DFT results

| crystal | space group | system | method | remark | result |
|---|---|---|---|---|---|
| gold silver telluride AuAg5Te8 | I-4 | neutral Ag_i, 28-atom cell | r2SCAN | - | maximum atomic displacement in the host lattice 0.086 Å |
| (11-20) Cs1 F6 I1 surface | R-3 | 4.1 Å film | HLE16 | - | E_vac − E_VBM 10.0 eV |
| (10-11) intermetallic In6Al7 surface | R-3m | 9.5 Å film | PBEsol | - | density of states within about 0.2 eV of the Fermi energy 0.432 states/eV per atom |
| scandium carbide Sc2C | P-3m1 | Pt_Sc, 1 in 18 | HSE06 | - | substitution energy 0.2 eV |
| (110) intermetallic VRuIrGa surface | F-43m | 8.5 Å film | r2SCAN | - | γ_surf 2.0 J m-2 |
| A15 Nb3Sn | Pm-3n | Mo_Nb, 1 in 24 | OFR2 | - | density of states within about 0.4 eV of the Fermi energy 1.129 states/eV per atom |
| (110) intermetallic FePd2Au surface | P4/mmm | 5.9 Å film | rMS-RPBEl | - | work function φ 4.7 eV |
| scandium iron aluminum germanide Sc2FeAl4Ge2 | I4/mmm | - | HSE06 | - | density of states within about 0.2 eV of the Fermi energy 0.297 states/eV per atom |
| (10-10) NiAs-type PdTe surface | - | 10.8 Å film | HSE06 | doubtful: it includes the strain energy of another functional's geometry | γ_surf 0.4 J m-2 |
| BaAg4Sb2 | P42/mnm | - | PET-OMAD-S (machine-learned potential) | - | lowest zone-center optical phonon frequency (negative if imaginary) 35.13 cm-1 |
| hafnium niobium chromium nitride HfNb2Cr2N5 | R3m | Co_Cr (site 1 of 2), 1 in 8 | r2SCAN | - | length of lattice vector a 3.083 Å; c lattice constant 37.46 Å; average bond length at the dopant site (6 nearest neighbors) 2.205 Å; atomic volume change ΔΩ/Ω0 0.522 % |
| Ti2ZnSn | P4/mmm | Al substituting for Sn, 1 in 8 | LDA | doubtful: it includes the strain energy of another functional's geometry | substitution energy -0.1 eV |